Computed values

LiCo<sub>2</sub> (P6<sub>3</sub>/mmc), neutral Li on the Co site (Li<sub>Co</sub>) (site 1 of 2), 36-atom cell / PBEsol / density of states within about 0.4 eV of the Fermi level: 0.971 states/eV per atom / spin polarisation near the Fermi level: -55.46 % / net spin moment of the cell: 33.53 μB / largest spin moment on one atom: 1.644 μB
ZnInGaO4 (R3m), neutral Ga vacancy, 28-atom cell / AM05 / net spin moment of the cell: 3.001 μB / largest spin moment on one atom: 0.382 μB
MgCdZn<sub>2</sub>O<sub>4</sub> (Pm) / revPBE+D3 / shear modulus (Hill average): 28.12 GPa / Young's modulus (Hill average): 77.74 GPa
GeSb2Se2Te2 (R3m), neutral Li interstitial, 28-atom cell, from the pure elements / PBE (remark: doubtful: it includes the strain energy of another functional's geometry) / defect formation energy: -0.76 eV
Cd4Te2SeS (P-42m) / PBE / bulk modulus: 40 GPa
Y3TaO7 (Cmcm) / PBEsol / lattice constant a: 7.355 Å / lattice constant b: 10.43 Å / lattice constant c: 7.436 Å / density: 6.516 g/cm³ / mean distance to the nearest neighbour: 2.085 Å / mean distance from Ta to its 6 nearest neighbours: 1.977 Å
stishovite (SiO<sub>2</sub>) (P4<sub>2</sub>/mnm), (110) facet, 11.9 Å film / rVV10 / electron affinity: 4.21 eV; vs measured: SiO2 (phase not stated): electron affinity 0.9 eV
WGe<sub>2</sub> (I4/mmm), (001) facet, 4.1 Å film / PBE / work function: 4.43 eV